Calculated properties

gaseous Ba(NMe2)2 / PBE0-D3(BJ) / Ba-L bond length (L bound through N): 2.384 Å / IAO charge on the central Ba: 1.93 e / q(Ba) of the central atom from Bader analysis: 1.49 e
gaseous Ba(NEtMe)2 / PBE0-D3(BJ) / Ba-L bond length (L bound through N): 2.411 Å / IAO charge on the central Ba: 1.91 e / q(Ba) of the central atom from Bader analysis: 1.50 e